Computed values

Task: estimate the r²SCAN result for TaNb2TiN4 (P3m1) (on the lattice of TaNb2VN4).
Answer: phonon-limited basal-plane resistivity at 300 K 33.67 μΩ cm, ρ<sub>ph</sub>(300 K) along c 249.4 μΩ cm, electron-phonon interaction constant lambda 0.383 and conduction-electron mean free path at 300 K 8.743 nm

Task: estimate the r²SCAN result for NbPd2 (Fmmm).
Answer: calculated VBM–CBM gap 0.00 eV

Q: What does PBEsol give for Au<sub>4</sub>Ni<sub>3</sub>Pt (R-3m, rhombohedral)?
A: The near-Fermi-level density of states (DOS, window half-width ≈ 0.4 eV) is 1.276 states/eV per atom, the spin polarisation near the Fermi level is -34.24 %, the G<sub>Hill</sub> is 57.77 GPa, the isotropic Young's modulus in the Voigt–Reuss–Hill (VRH) scheme is 158.2 GPa, the c<sub>11</sub> is 283.6 GPa and the c<sub>12</sub> is 169.0 GPa.

Q: What does SevenNet-0 (machine-learned potential) give for Ca<sub>3</sub>P<sub>4</sub>Zn<sub>2</sub> (C2/m, monoclinic)?
A: The atomic volume is 20.7 A^3/atom.